Calculated properties

* AgPSe2 [R-3m]: MACE-MPA-0 (machine-learned potential) lowest zone-centre optic mode frequency (negative when imaginary) 23.75 1/cm